Within scalar-relativistic r²SCAN, the potassium–barium neutral-atom pair in isolation (projectile: Ba, target: K at rest, energy: lab frame, scattering: classical, potential: repulsive part, state: lowest found) (remark: not checked against measurements) is found to have a nuclear stopping cross-section ε_n at an incident energy of 451 eV of 807 eV Å², a nuclear stopping cross-section ε_n at an incident energy of 1354 eV of 1400 eV Å², a nuclear stopping cross-section ε_n at an incident energy of 4512 eV of 2280 eV Å² and a nuclear stopping cross-section ε_n at an incident energy of 13537 eV of 3370 eV Å².
an isolated pair of neutral Zr and Rh atoms (lowest electronic state found, classical scattering by the repulsive part of the potential, Rh striking Zr at rest, by laboratory energy) was studied in scalar-relativistic r²SCAN (remark: not checked against measurements), where its nuclear stopping cross-section ε_n at an incident energy of 213 eV equals 468 eV Å², its nuclear stopping cross-section ε_n at an incident energy of 638 eV equals 949 eV Å², its nuclear stopping cross-section ε_n at an incident energy of 2128 eV equals 1860 eV Å² and its nuclear stopping cross-section ε_n at an incident energy of 6384 eV equals 2950 eV Å².
Within scalar-relativistic r²SCAN, an isolated pair of neutral He and Ne atoms (lowest electronic state found, classical scattering by the repulsive part of the potential, Ne striking He at rest, by laboratory energy) (remark: this method missed its lab check on noble gases' repulsion below 80 eV) is found to have a nuclear stopping cross-section ε_n at an incident energy of 604 eV of 134 eV Å², a nuclear stopping cross-section ε_n at an incident energy of 1812 eV of 156 eV Å², a nuclear stopping cross-section ε_n at an incident energy of 6042 eV of 169 eV Å² and a nuclear stopping cross-section ε_n at an incident energy of 18125 eV of 139 eV Å².
the chromium–arsenic neutral-atom pair in isolation (projectile: Cr, target: As at rest, energy: lab frame, scattering: classical, potential: repulsive part, state: lowest found) was studied in scalar-relativistic r²SCAN (remark: not checked against measurements), where its nuclear stopping cross-section ε_n at an incident energy of 169 eV equals 308 eV Å², its nuclear stopping cross-section ε_n at an incident energy of 508 eV equals 565 eV Å², its nuclear stopping cross-section ε_n at an incident energy of 1694 eV equals 958 eV Å² and its nuclear stopping cross-section ε_n at an incident energy of 5082 eV equals 1450 eV Å².